The etch step (*O)(*Si)(*SiH)SiF + HF(g) → (*O)(*Si)SiF2 + *SiH2 (HF breaking the Si-Si dimer bond; O inserted in one of its back bonds) on Si(100)-(2×1), with one H on each dimer atom (1.18 nm² cell) was studied in ωB97M-V//r²SCAN+rVV10 (remark: not checked against measurements), where its adsorption energy before reaction (negative if bound) equals -0.36 eV and its reaction energy (from the separated reactants to the product) equals -1.99 eV.